First-principles data

According to r2SCAN, Ag2PtHf (I4/mmm, tetragonal) (using the HfPtPd2 cell parameters) has a resistivity ρ at 300 K of 17.6 uOhm cm.
According to vdW-DF3-opt2, Ca2N2F (C2/c, monoclinic) has an atomic volume of 14.7 A^3/atom.
At the PBEsol level, ZrIrCuIn (F-43m) shows a C44 of 73.30 GPa, a Poisson's ratio (Hill) of 0.388, a longitudinal sound speed in the polycrystalline material of 4.418 km s⁻¹, a S-wave velocity of the polycrystalline material of 1.893 km s⁻¹ and a Debye temperature derived from elastic moduli of 249.6 K.
According to r²SCAN+SOC, In3CuLu (I4mm, tetragonal) has a ΔEf of -0.22 eV atom⁻¹.